With transition-state theory on rev-vdW-DF2//r2SCAN+rVV10, we obtain for the reaction Ru(chd)(CO)3 → Ru(chd)(CO)2* + CO (Ru(chd)(CO)3 = tricarbonyl(1,3-cyclohexadiene)ruthenium) on amorphous MoO3 with 4.1 OH per nm² (a model of molybdenum's native oxide) (1.46 nm² cell, gas at 10 Pa) (remark: this method missed its lab check on sticking probabilities; from a constrained structure, not a true saddle; one patch of a glass that a learned potential made; with estimated vibrations) a log10 of the reaction probability per collision (250 °C) of -7.9.

Calculations on the reaction O-H* + Mo(NMe2)4 → O-Mo(NMe2)3* + HNMe2 (Mo(NMe2)4 = tetrakis(dimethylamido)molybdenum) on hydroxylated monoclinic ZrO2(-111), with 4.5 bridging OH per nm² (1.33 nm² cell, gas at 10 Pa) with transition-state theory on optB88-vdW//r2SCAN+rVV10 (remark: r2SCAN+rVV10 missed its lab check on sticking probabilities; a lower path may exist; its electronic state is in doubt) yield a log10 of the reaction probability per collision (250 °C) of -2.4.

With transition-state theory with Eckart tunneling on ωB97M-V//ωB97X-D3(BJ), we obtain for the gas-phase reaction of PtCl2(CO)2 with CH3CH(CH3)OH to form Pt(CH3CH(CH3)O)Cl(CO)2 by proton transfer and HCl elimination (remark: this method missed its lab check on rates) a log10 of the reaction probability per collision (100 °C, high-pressure limit) of -17.4, a log10 of the reaction probability per collision (200 °C, high-pressure limit) of -15.1, a log10 of the reaction probability per collision (300 °C, high-pressure limit) of -13.6 and a log10 of the reaction probability per collision (400 °C, high-pressure limit) of -12.5.

With transition-state theory with Eckart tunneling on ωB97M-V//ωB97X-D3(BJ), we obtain for the addition channel of the gas-phase VOCl$_3$ + SiH$_4$ reaction leading to VH(SiH$_3$O)Cl$_3$ (remark: not checked against measurements; may be far slower at low pressure) a log10 of the reaction probability per collision (100 °C, high-pressure limit) of -19.1, a log10 of the reaction probability per collision (200 °C, high-pressure limit) of -15.9, a log10 of the reaction probability per collision (300 °C, high-pressure limit) of -13.8 and a log10 of the reaction probability per collision (400 °C, high-pressure limit) of -12.3.